First-principles data

PBE predicts that monoclinic Co2 Ge1 Pd2 Si1 (space group Pm, no. 6) has a Pd-site bond length averaged over the 13 nearest neighbours of 2.774 Å.